At the r2SCAN + transition-state theory with r2SCAN vibrations level, orthorhombic Cu3Al intermetallic (space group Pmmn, orthorhombic) (0.2 at.% excess Cu, with the a axis shorter than b) (remark: this method missed its lab check on diffusion in compounds; leaves out a mechanism that could be faster; a lower path may exist) shows an activation energy for net-transport (non-tracer) diffusion of Cu along the c axis at 300 °C of 2.03 eV, a log₁₀(Dc / cm² s⁻¹) for net Cu transport at 100 °C (non-tracer) of -28.3, a log₁₀(Dc / cm² s⁻¹) for net Cu transport at 300 °C (non-tracer) of -18.6, a log₁₀(Dc / cm² s⁻¹) for net Cu transport at 400 °C (non-tracer) of -16.0, a D0 of Cu for net transport (not tracer), ∥ c of 0.2 cm²/s and a ΔV* for Cu diffusion ∥ c (net transport, not tracer) of 0.88 atomic volumes.
At the PBEsol + transition-state theory with r2SCAN vibrations level, monoclinic CuAl intermetallic (space group C2/m, monoclinic) (stoichiometric crystal, cell with β = 125°) (remark: the same calculation in r2SCAN missed its lab check on diffusion in compounds; leaves out a mechanism that could be faster; a lower path may exist) shows an activation energy for net-transport (not tracer) diffusion of Cu along the a axis at 300 °C of 1.69 eV, a lg D of Cu parallel to a at 100 °C, mass-transport diffusivity rather than tracer diffusivity, D in cm² s⁻¹ of -23.8, a lg D of Cu parallel to a at 300 °C, mass-transport diffusivity rather than tracer diffusivity, D in cm² s⁻¹ of -15.8 and a lg D of Cu parallel to a at 400 °C, mass-transport diffusivity rather than tracer diffusivity, D in cm² s⁻¹ of -13.6.